DFT-PBEsol run on GeLaPt (I4_1md) finished: magnetic moment per atom = 0.0 μ_B/atom
DFT-r2SCAN run on Al2Nb3Si2U2 (Pnma) (remark: the magnetic order is undecided) finished: magnetic moment per atom = 0.0 μ_B/atom
r2SCAN+rVV10 run on rocksalt AsY finished: magnetic moment per atom = 0.0 μ_B/atom
DFT-r2SCAN run on Ir3Nb (P6_3/mmc) finished: magnetic moment per atom = 0.0 μ_B/atom
DFT-r2SCAN run on AgAsF2O2 (Cmmm) finished: magnetic moment per atom = 0.0 μ_B/atom
DFT-r2SCAN run on NiPt4 (R-3m) (remark: the magnetic order is undecided) finished: magnetic moment per atom = 0.0 μ_B/atom
r2SCAN+rVV10 run on GaSbSe2Si (P6_3mc) finished: magnetic moment per atom = 0.0 μ_B/atom
r2SCAN+rVV10 run on Ag8LaTe6 (R-3) finished: magnetic moment per atom = 0.0 μ_B/atom
r2SCAN+U run on Ti19V4O48 (Cm) finished: magnetic moment per atom = 0.0 μ_B/atom
r2SCAN+rVV10 run on Ba2MgTe3 (Pnma) finished: magnetic moment per atom = 0.0 μ_B/atom
DFT-r2SCAN run on Sc3Ti13C8 (R-3m) finished: magnetic moment per atom = 0.0 μ_B/atom
DFT-r2SCAN run on Cu5Sn4 (Pmm2) finished: magnetic moment per atom = 0.0 μ_B/atom
r2SCAN+rVV10 run on AlLiP2S6 (C2) finished: magnetic moment per atom = 0.0 μ_B/atom
r2SCAN+rVV10 run on HfTaGa6 (P4/mmm) finished: magnetic moment per atom = 0.0 μ_B/atom
DFT-r2SCAN run on Ba2F2HgLiPS (P222_1) finished: magnetic moment per atom = 0.0 μ_B/atom
DFT-r2SCAN run on InLa3Se6 (P2_12_12) finished: magnetic moment per atom = 0.0 μ_B/atom